formula	method	remark	result
Mo(cyclo[CCHCHCHCH])Cp adsorbed on Mo(321)	RPBE//rev-vdW-DF2	the same calculation in rev-vdW-DF2 missed its lab check	formation energy (against Mo(s), CH4(g) and H2(g)) 10.81 eV
RuCl₂(CO)₂* on Ru(0001)	rev-vdW-DF2	this method missed its lab check	formation energy (against Ru(s), CH4(g), H2O(g), HCl(g) and H2(g)) -0.18 eV